DFT results

Q: What does PET-OMat-S (machine-learned potential) give for V3Fe (Pm-3n) (-1.5% biaxial strain in the (001) plane) (remark: without LO-TO splitting)?
A: The highest zone-center phonon frequency is 374 cm⁻¹.

Q: What does r²SCAN give for WCo2Si3 (P-4m2)?
A: The formation energy is -0.31 eV per atom.

Q: What does LDA give for Al2Ga3N4As (R3m) (remark: doubtful)?
A: The density of states within about 0.2 eV of the Fermi level is 0.139 states/eV per atom.

Task: estimate the HSE06 result for GaIn3SbAs3 (Amm2).
Answer: bulk modulus 56 GPa

Q: What does HSE06 give for MgCaSeS (Amm2)?
A: The lowest optical phonon at the zone centre (negative if imaginary) is -117.5 cm⁻¹.

Q: What does r2SCAN+rVV10 give for PdSeO3 (P2_1/m) (-2.4% biaxial strain in the (001) plane) (remark: doubtful: the result may have an error that comes from the set-up or the analysis)?
A: The strain normal to the (001) plane is 3.498 %.

Task: estimate the RPA@r2SCAN result for NiV2 (Fmmm).
Answer: formation energy -0.12 eV per atom

Task: estimate the r²SCAN result for CaSrO2 (R-3m) (-4.5% biaxial strain in the (11-20) plane, other dimensions held).
Answer: energy relative to the unstrained cell 57.07 meV/atom and mean in-plane stress, positive in tension -14.18 GPa